Calculated properties

## InGaZnO4 in P2/m, N on O's site next to a vacancy of Zn, with its cations ordered, on the O site with 3 In + 1 Zn neighbours at a mean 2.12 Å, and after taking an electron on the O site with 2 Ga + 2 Zn neighbours at a mean 1.99 Å, net spin 0 μB at charge +3 and 1 μB at charge +2
DD-r²SCAN results
remark: it has rearranged away from the named sites; the same atoms are lower as another defect; an unsure charge correction
mass-weighted displacement ΔQ between the charge states (+3/+2): 5.24 amu^½ Å
largest displacement of an atom between the charge states (+3/+2): 0.41 Å